- adsorbate-free wurtzite-structure ZnO(10-10), ordered monolayer of the alcohol C8H18O (R-OH → RO* + H*, R = octyl, H* on a surface anion), 3.98 molecules/nm², 2 per cell: r2SCAN+rVV10 on rev-vdW-DF2 geometries (remark: not checked against measurements; protons moved, so the layer isn't quite the equation's product) reaction energy per molecule (from the uncoated surface and the gas, negative if favourable) -2.09 eV
- clean Ir(111), ordered monolayer of the carboxylic acid C11H5F17O2 (R-COOH → RCOO* + ½ H2, R = 1H,1H,2H,2H-perfluorodecyl), 2.62 molecules/nm², 1 per cell: BEEF-vdW on rev-vdW-DF2 geometries (remark: not checked against measurements; a thicker slab probably binds a little more strongly) reaction energy per molecule (from the uncoated surface and the gas, negative if favourable) -1.29 eV
- pristine (101) face of TiO2 in the anatase structure, ordered monolayer of the thiol C6HF5S (R-SH → RS* + H*, R = pentafluorophenyl, H* on a surface anion), 2.07 molecules/nm², 2 per cell: BEEF-vdW on rev-vdW-DF2 geometries (remark: not checked against measurements) reaction energy per molecule (from the uncoated surface and the gas, negative if favourable) -0.68 eV
- clean Pt(111), ordered monolayer of the alkyne C8H6 (R-C≡CH → RCC* + ½ H2, R = phenyl), 3.75 molecules/nm², 1 per cell: BEEF-vdW on rev-vdW-DF2 geometries (remark: not checked against measurements) reaction energy per molecule (from the uncoated surface and the gas, negative if favourable) -1.15 eV, work function of the uncoated surface 5.92 eV
- clean Ni(111), ordered monolayer of the alkyne C14H26 (R-C≡CH → RCC* + ½ H2, R = dodecyl), 4.81 molecules/nm², 1 per cell: r2SCAN+rVV10 on rev-vdW-DF2 geometries (remark: not checked against measurements) reaction energy per molecule (from the uncoated surface and the gas, negative if favourable) -2.90 eV, work function of the uncoated surface 5.02 eV
- bare Au(111), ordered monolayer of the alcohol C12H26O (R-OH → RO* + ½ H2, R = dodecyl), 4.58 molecules per nm², 1 per cell: BEEF-vdW on rev-vdW-DF2 geometries (remark: not checked against measurements; without the herringbone reconstruction) reaction energy per molecule (from the uncoated surface and the gas, negative if favourable) 0.39 eV, work function of the uncoated surface 5.34 eV
- unfunctionalized TiN(100), ordered monolayer of the carboxylic acid C7H5F9O2 (R-COOH → RCOO* + ½ H2, R = 1H,1H,2H,2H-perfluorohexyl), 3.2 molecules/nm², 2 per cell: rev-vdW-DF2 (remark: not checked against measurements) reaction energy per molecule (from the uncoated surface and the gas, negative if favourable) -2.60 eV, reaction energy per area (from the uncoated surface and the gas, negative if favourable) -8.3 eV/nm², work function of the uncoated surface 3.19 eV
- bare tetragonal SrTiO3(001), SrO-ended, ordered monolayer of C6H6O (R-OH → RO* + H*, R = phenyl, H* on a surface anion), 2.2 molecules/nm², 2 per cell: r2SCAN+rVV10 on rev-vdW-DF2 geometries (remark: not checked against measurements) reaction energy per molecule (from the uncoated surface and the gas, negative if favourable) -2.21 eV
- unfunctionalized NiAl(110), ordered monolayer of the carboxylic acid C12H24O3 (R-COOH → RCOO* + ½ H2, R = 11-hydroxyundecyl), 4.33 molecules/nm², 1 per cell: rev-vdW-DF2 (remark: not checked against measurements) reaction energy per molecule (from the uncoated surface and the gas, negative if favourable) -2.47 eV, reaction energy per area (from the uncoated surface and the gas, negative if favourable) -10.7 eV/nm², work function of the uncoated surface 4.95 eV
- bare Al(111), ordered monolayer of the phosphonic acid C12H24F3O3P (R-PO(OH)2 → RPO3H* + ½ H2, R = 12,12,12-trifluorododecyl), 4.15 molecules per nm², 2 per cell: BEEF-vdW on rev-vdW-DF2 geometries (remark: not checked against measurements; a thicker slab binds a little more weakly) reaction energy per molecule (from the uncoated surface and the gas, negative if favourable) -3.03 eV